Calculated properties

Compound & Space group & System & Method & Remark & Result \\
\hline
monoclinic ordered Zr$_{0.5}$Ti$_{0.5}$Se$_2$ & P2/m & Sb-on-Zr substitution ($\mathrm{Sb_{Zr}}$), 1/4 substitution & BEEF-vdW & - & DOS near E$_F$ (about ±0.4 eV) 0.291 states/eV per atom \\
tetragonal Mg$_3$HfNi$_4$ & P4/mmm & neutral vacancy on the Mg sublattice ($\mathrm{V_{Mg}}$) (next to 1 Hf, 5 Mg and 8 Ni), 32-atom supercell & HSE12s & - & DOS near E$_F$ (about ±0.4 eV) 0.461 states/eV per atom \\
cubic BaBi$_3$ & Pm-3m & Sb-on-Bi substitution ($\mathrm{Sb_{Bi}}$), 1/24 substitution & OFR2 & doubtful & DOS near E$_F$ (about ±0.4 eV) 0.581 states/eV per atom \\
tetragonal TiCu$_2$Sb & P4/mmm & - & r2SCAN meta-GGA & - & DOS near E$_F$ (about ±0.4 eV) 0.454 states/eV per atom \\
tetragonal MnFe$_9$CoPt & P4mm & - & DFT-LDA & - & DOS near E$_F$ (about ±0.4 eV) 1.136 states/eV per atom; spin polarization around the Fermi energy 1.23 %; max. atomic spin moment m$_s$ 2.605 Bohr magnetons \\
CaPtSi & Pnma & - & r2SCAN-L & - & DOS near E$_F$ (about ±0.4 eV) 0.441 states/eV per atom \\
cubic Li$_2$PdSb & F-43m & neutral vacancy on the Sb sublattice ($\mathrm{V_{Sb}}$), 32-atom supercell & GGA-PBEsol & - & DOS near E$_F$ (about ±0.4 eV) 0.319 states/eV per atom \\
IrSn & P-3m1 & Sb substituting for Ir, 1 in 18 & GGA-PBEsol & - & DOS near E$_F$ (about ±0.4 eV) 0.460 states/eV per atom \\
triclinic NiPtCu$_{12}$ & P-1 & - & r2SCAN+rVV10 & - & DOS near E$_F$ (about ±0.4 eV) 0.404 states/eV per atom \\
tetragonal BaMg$_2$PtAu & I4mm & - & r2SCAN+D3(BJ)-ATM & - & DOS near E$_F$ (about ±0.4 eV) 0.391 states/eV per atom \\
cubic VIr$_3$ & Pm-3m & - & rMS-RPBEl & - & DOS near E$_F$ (about ±0.4 eV) 0.584 states/eV per atom \\
D019 MoCo$_3$ & P6$_3$/mmc & Y-on-Mo substitution ($\mathrm{Y_{Mo}}$), 1/6 substitution & GGA-PBEsol & - & DOS near E$_F$ (about ±0.4 eV) 1.009 states/eV per atom; total spin magnetic moment of the cell 0.001 Bohr magnetons; max. atomic spin moment m$_s$ 0.000 Bohr magnetons \\
orthorhombic Ca$_2$Ir$_4$InGe$_3$ & C222 & Cu-on-Ge substitution ($\mathrm{Cu_{Ge}}$) (5-fold site), 1/9 substitution & r2SCAN+SOC & - & DOS near E$_F$ (about ±0.4 eV) 0.409 states/eV per atom \\
trigonal Ta$_4$Al$_2$CN & P-3m1 & neutral native N interstitial ($\mathrm{N_{i}}$), 32-atom supercell & GGA-PBEsol & - & DOS near E$_F$ (about ±0.4 eV) 0.308 states/eV per atom \\
rhombohedral Ti$_4$NbCN$_4$ & R-3m & neutral vacancy on the Ti sublattice ($\mathrm{V_{Ti}}$) (next to 3 C and 3 N), 40-atom supercell & HSE06 hybrid DFT & - & DOS near E$_F$ (about ±0.4 eV) 0.260 states/eV per atom \\
monoclinic ScZr$_5$N$_6$ & C2/m & C-on-N substitution ($\mathrm{C_{N}}$) (site 1 of 2), 1/18 substitution & HSE06 hybrid DFT & - & DOS near E$_F$ (about ±0.4 eV) 0.242 states/eV per atom \\
tetragonal BaPt$_2$As$_2$ & I4/mmm & neutral vacancy on the Ba sublattice ($\mathrm{V_{Ba}}$), 25-atom supercell & HSE06 hybrid DFT & - & DOS near E$_F$ (about ±0.4 eV) 0.316 states/eV per atom \\
VMo2CrN4 & P3m1 & Ti substituting for V, 1 in 4 & vdW-DF2 & - & DOS near E$_F$ (about ±0.4 eV) 0.429 states/eV per atom; total spin magnetic moment of the cell 0.001 Bohr magnetons; max. atomic spin moment m$_s$ 0.000 Bohr magnetons \\
rhombohedral In$_2$Ga$_2$N$_3$As & R3m & neutral vacancy on the N sublattice ($\mathrm{V_{N}}$) (next to 1 Ga and 3 In), 32-atom supercell & mTASK & - & DOS near E$_F$ (about ±0.4 eV) 0.106 states/eV per atom \\
rhombohedral B$_7$N$_5$P$_2$ & R3m & - & GGA-PBEsol & - & DOS near E$_F$ (about ±0.4 eV) 0.072 states/eV per atom \\
A15 Nb$_3$Pt & - & Cr-on-Nb substitution ($\mathrm{Cr_{Nb}}$), 1/24 substitution & MS-PBEl & - & DOS near E$_F$ (about ±0.4 eV) 1.018 states/eV per atom; spin polarization around the Fermi energy 3.00 %; total spin magnetic moment of the cell 3.256 Bohr magnetons; max. atomic spin moment m$_s$ 2.766 Bohr magnetons \\
LaRh2P2 & Cmme & - & HISS & - & DOS near E$_F$ (about ±0.4 eV) 0.256 states/eV per atom \\
Hf3VFe8 & R3m & neutral Hf vacancy (next to 12 Fe, 1 Hf and 3 V), 36-atom cell & r2SCAN meta-GGA & doubtful & DOS near E$_F$ (about ±0.4 eV) 0.582 states/eV per atom; spin polarization around the Fermi energy -19.61 %; total spin magnetic moment of the cell 41.03 Bohr magnetons; max. atomic spin moment m$_s$ 2.541 Bohr magnetons \\
cubic ScZrIrAg & F-43m & - & mBEEF & - & DOS near E$_F$ (about ±0.4 eV) 0.682 states/eV per atom \\
orthorhombic IrNi$_5$Cu$_2$ & Immm & - & DFT-LDA & - & DOS near E$_F$ (about ±0.4 eV) 1.549 states/eV per atom \\
trigonal Pt$_4$CuAg$_3$Bi$_8$ & P-3m1 & - & GGA-PBEsol & - & DOS near E$_F$ (about ±0.4 eV) 0.391 states/eV per atom; ΔH$_{mix}$ relative to PtAgBi$_2$ (P-3m1) and PtCuBi$_2$ (P-3m1) 9.612 meV per atom \\
monoclinic Zr$_4$N$_3$ & C2/m & neutral H at an interstitial site ($\mathrm{H_{i}}$), 42-atom supercell & SOGGA11 & - & DOS near E$_F$ (about ±0.4 eV) 0.382 states/eV per atom \\
Ca4Cu & Pm-3m & Pd substituting for Cu, 1 in 8 & r2SCAN+SOC & - & DOS near E$_F$ (about ±0.4 eV) 0.924 states/eV per atom \\
tetragonal MgZr$_2$As$_2$ & P4/mbm & Ti-on-Zr substitution ($\mathrm{Ti_{Zr}}$), 1/12 substitution & HSE12 & - & DOS near E$_F$ (about ±0.4 eV) 0.239 states/eV per atom \\
tetragonal Ru$_2$NiCuAl$_2$ & P4mm & neutral vacancy on the Ni sublattice ($\mathrm{V_{Ni}}$), 24-atom supercell & GGA-PBEsol & - & DOS near E$_F$ (about ±0.4 eV) 0.910 states/eV per atom \\
Nb2MoCu & P4/mmm & neutral Cu-on-Nb antisite, 32-atom cell & WC & - & DOS near E$_F$ (about ±0.4 eV) 0.778 states/eV per atom \\
rhombohedral PtAu$_5$Zn$_2$ & R-3m & widely separated impurity pair & r2SCAN+SOC & - & DOS near E$_F$ (about ±0.4 eV) 0.342 states/eV per atom \\